Computed values

- perovskite KCuF3 in I4/mcm: r²SCANh (remark: in its own antiferromagnetic order) net moment 0.00 μB/atom